| compound | symmetry | method | scattering efficiency of the strongest Raman line above 50 cm⁻¹ in HSE06 [10⁻⁹ per cm and steradian] | scattering efficiency of all the Raman lines above 50 cm⁻¹, longitudinal ones aside, in HSE06 [10⁻⁹ per cm and steradian] | share of the strongest Raman line in the spectrum's area, in HSE06 [%] | highest vibration at Γ, without the longitudinal shift, in HSE06 [cm⁻¹] |
|---|---|---|---|---|---|---|
| iron(II) dithionate | P-1 | HSE06 | 73.0 | 377.2 | 19 | 1261 |
| orthorhombic perovskite TbGaO₃ | - | HSE06 | 17.9 | 121.8 | 15 | 687 |